Simulation summary

Crystal  Theory  Result
orthorhombic HfGeTe4(010)/orthorhombic Bi2TeO6(010) junction  r2SCAN+rVV10 with HSE06 band edges  valence-band edge of HfGeTe4 above that of Bi2TeO6 2.64 eV; conduction-band edge of HfGeTe4 above that of Bi2TeO6 0.321 eV
Fm-3m LiI(110) on P3121 GeO2(10-11)  r2SCAN+rVV10 with HSE06 band edges  valence-band edge of LiI above that of GeO2 3.38 eV; conduction-band edge of LiI above that of GeO2 2.91 eV
P-3m1 SrZn2As2(10-11) on Pm-3m BaSnO3(100)  r2SCAN+rVV10 with HSE06 band edges  valence-band edge of SrZn2As2 above that of BaSnO3 3.09 eV; conduction-band edge of SrZn2As2 above that of BaSnO3 1.59 eV
F-43m BN(100) on I-42m Cu2CdGeSe4(001)  r2SCAN+rVV10 with HSE06 band edges  valence-band edge of BN above that of Cu2CdGeSe4 -0.986 eV; conduction-band edge of BN above that of Cu2CdGeSe4 3.98 eV
rhombohedral GeTe(11-20)/tetragonal PtS(101) junction  r2SCAN+rVV10 with HSE06 band edges  valence-band edge of GeTe above that of PtS 0.735 eV; conduction-band edge of GeTe above that of PtS -0.126 eV
tetragonal BaHfN2(001)/cubic BaZrO3(100) junction  r2SCAN+rVV10 with HSE06 band edges  valence-band edge of BaHfN2 above that of BaZrO3 1.65 eV; conduction-band edge of BaHfN2 above that of BaZrO3 -0.887 eV
Cmc21 Si2N2O(100) on P42/mnm SnO2(100), fit 3  r2SCAN+rVV10 with HSE06 band edges  valence-band edge of Si2N2O above that of SnO2 1.52 eV; conduction-band edge of Si2N2O above that of SnO2 5.32 eV
trigonal Se(10-10)/tetragonal BaTiO3(110) junction  r2SCAN+rVV10 with HSE06 band edges  valence-band edge of Se above that of BaTiO3 1.48 eV; conduction-band edge of Se above that of BaTiO3 -0.226 eV
trigonal BaZnO2(0001)/rhombohedral Al4C3(0001) junction, coincidence cell 2  r2SCAN+rVV10 with HSE06 band edges  valence-band edge of BaZnO2 above that of Al4C3 -1.64 eV; conduction-band edge of BaZnO2 above that of Al4C3 0.201 eV
hexagonal WS2(0001)/rhombohedral Ba2BiSbO6(0001) junction  r2SCAN+rVV10 with HSE06 band edges  valence-band edge of WS2 above that of Ba2BiSbO6 -0.624 eV; conduction-band edge of WS2 above that of Ba2BiSbO6 -1.82 eV
trigonal Ge2Sb2Te5(0001)/rock-salt MgO(100) junction  r2SCAN+rVV10 with HSE06 band edges  valence-band edge of Ge2Sb2Te5 above that of MgO 1.71 eV; conduction-band edge of Ge2Sb2Te5 above that of MgO -4.65 eV
rhombohedral B6As(10-11)/cubic C(110) junction  r2SCAN+rVV10 with HSE06 band edges  valence-band edge of B6As above that of C -0.724 eV; conduction-band edge of B6As above that of C -2.64 eV